Simulation summary

| compound | symmetry | case | theory | remark | result |
|---|---|---|---|---|---|
| reaction HF* + O* → OH* + F* on Mo(110) precovered with 6.2 O per nm² | - | 1.12 nm² cell | RPBE//rev-vdW-DF2 | not checked against measurements | reaction energy relative to isolated adsorbed species, without coadsorbate interactions -0.55 eV |
| surface reaction NH3* → NH2* + H* on the Ni-terminated δ-Ni2Si(100) surface (axes b < a < c) | - | - | harmonic transition-state theory on optB88-vdW//rev-vdW-DF2 | the same calculation in rev-vdW-DF2 missed its lab check on barriers | log10 k_fwd (s⁻¹) at 200 °C -2.4; log10 k_fwd (s⁻¹) at 300 °C 0.1; log10 k_fwd (s⁻¹) at 400 °C 1.9; log10(k_rev/s⁻¹) at 300 °C, per site at unit coverages 1.9; log10 of the reactive uptake coefficient per gas-surface collision at T = 300 °C -5.2 |
| clean ruthenium (0001) surface | - | reaction RuCpEt(CO)2 → C9H9O2Ru* + H* (by C-H scission; RuCpEt(CO)2 = dicarbonyl(cyclopentadienyl)(ethyl)ruthenium) at a full inhibitor layer of (dimethylamino)trimethylsilane (bound by SiMe3(NMe2) → SiC5H14N* + ½ H2; 1.9 per nm²), 1.57 nm² cell | r²SCAN+rVV10 | an unconfirmed saddle; the inhibitors move aside, over an unknown barrier | interatomic distance between the reacting carbon and hydrogen atoms at the transition state 1.44 Å; interatomic distance between the reacting hydrogen and ruthenium atoms at the transition state 1.68 Å; interatomic distance between the reacting carbon and ruthenium atoms at the transition state 2.12 Å |
| gaseous Mo(C2H4)(CO)5 | - | name: pentacarbonyl(ethylene)molybdenum | binary-encounter-Bethe (BEB) theory on Hartree-Fock orbitals with an ωB97M-V threshold | not checked against measurements; Hartree-Fock's electronic state may differ from DFT's | total electron ionization cross section at 8 eV 0.0383 Å²; total electron ionization cross section at 10 eV 0.825 Å²; total electron ionization cross section at 12 eV 1.82 Å²; total electron ionization cross section at 15 eV 3.33 Å²; total electron ionization cross section at 20 eV 6.70 Å²; total electron ionization cross section at 30 eV 13.7 Å² |
| amorphous In-Ga-Zn oxide (In:Ga:Zn = 1:4:1) | - | O atom (of a hydroxyl; neighbours Ga at 1.86 Å (which has 4 O), Zn at 1.99 Å (4 O); H at 0.984 Å; 0.98 Å from the defect) at interstitial H (charge -1; as a hydroxyl; nearest metals Ga at 2.4 Å, Zn at 2.5 Å, Zn at 2.5 Å, Ga at 2.8 Å and In at 3.0 Å) | r²SCAN | such values missed their lab check; a learned potential made the glass; it may ionize in a larger cell; metals trap two of the electrons, and in HSE06 such forms are almost never as stable as charge +1 | ¹⁷O C_Q 6.66 MHz; EFG tensor asymmetry 0.65 |
| quartz (O2Si) | P3221 | substitutional P impurity at the O site, net spin 0 μB at charge +3 and 1 μB at charge +2 | HISS | it has rearranged away from the named sites; one charge is never the lowest (negative U); an unsure charge correction; this method missed its lab check | (3+/2+) CTL above the VBM 1.83 eV; (3+/2+) CTL below the CBM 7.14 eV |
| amorphous GaZnO_x (Ga/Zn = 2/1) | - | O atom (bonded to 1 Ga and 2 Zn; to 2 Ga and 2 Zn without the defect; 2.51 Å from the defect) at an O vacancy holding one H (charge -1; as H on metal; the missing O was bonded to 2 Ga and 2 Zn; nearest metals Ga at 1.1 Å, Ga at 1.7 Å, Zn at 2.5 Å, Ga at 3.2 Å and Zn at 3.4 Å) | r²SCAN | such values missed their lab check; a learned potential made the glass; metals trap two of the electrons, and in HSE06 such forms are almost never as stable as charge +1; includes a lasting rearrangement of the glass | ¹⁷O C_Q 4.46 MHz; EFG tensor asymmetry 0.88 |
| aqueous cleavage of the Si-O bond of Si(OSi(OH)3)F2-OSi(OH)3 (a cluster model of SiO2) by F⁻ | - | 3 further explicit waters, etchant at 1 mol/L, associative path | r²SCAN-D4/SMD//B3LYP-D4 | this method missed its lab check; in ωB97M-V/SMD it lies below a neighboring minimum, so is no barrier from that side | free energy of the H-transfer transition state TS4 relative to the isolated reactants at 25 °C 11.3 kJ/mol; Gibbs free energy of the fifth transition state (Si–O bond cleavage) relative to the separated reactants at 25 °C 15.1 kJ/mol |
| the gas-phase dissociative electron attachment e⁻ + AlCl(NH3) → Al(NH3) + Cl⁻ | - | - | B2GP-PLYP-D3(BJ)//ωB97X-D3(BJ) | not checked against measurements; a structure keeps a stray imaginary mode | 0 K thermochemical threshold energy 1.60 eV |
| rock salt GaN with Zn on 12.5% of the cation sites and Zr on 12.5% of the cation sites | - | stress-free, one quasi-random Ga36Zn6Zr6N48 cell | r²SCAN | the same calculation in HSE06 missed its lab check | calculated energy band gap (counting any defect levels) 1.54 eV |
| tetragonal Cs2In3 | I4/mmm | r2SCAN structure | GGA-PBEsol | its Fermi surface is small, so slight doping could change this greatly; it has a gap, or nearly one, in some functional, so may be no metal | mean Fermi velocity v_F 4.87 ×10⁵ m/s |
| tetragonal O4Pd2Y | I41/a | r2SCAN structure | PBEsol + Boltzmann transport with a constant mean free path | not checked against measurements | Δρ_⊥/ρ_0 (orbital, averaged over three axes, Bλ = 100 T·nm) 1.4 %; Δρ_⊥/ρ_0 (orbital, averaged over three axes, Bλ = 1000 T·nm) 38 %; longitudinal orbital MR (three-axis average, field × mean free path = 100 T nm) 0.80 %; longitudinal orbital MR (three-axis average, field × mean free path = 1000 T nm) 20 % |